Calculated properties

ordered In$_{0.6}$Al$_{0.4}$P (space group R3m) by AM05 (remark: doubtful: it includes the strain energy of another functional's geometry) -> formation energy -0.3 eV/atom
ilmenite-type LiTaO3 (space group R-3), (0001) surface, 9.7 Å film by SevenNet-0 (machine-learned potential) -> surface energy 0.3 J/m2
niobium diarsenide (NbAs$_2$) (space group C2/m), (100) surface, 8.2 Å thick film by PBE -> surface energy 1.4 J/m2
ScGaAlN$_3$ (space group Imm2), (010) surface, 8.8 Å thick film by PBE -> surface energy 0.9 J/m2